Calculated properties

PBEsol run on ordered InGa0.5Al0.5NP (space group P1, No. 1) (remark: doubtful: it relaxed to a cell whose proportions differ from the given one's by over 8%) finished: volume = 17 A^3/atom
HSE06 run on YSc4AlN6 (space group C2/m) finished: calculated largest energy gap near the Fermi level = 1.259 eV, calculated energy of the lowest unoccupied state relative to the highest occupied state = 1.259 eV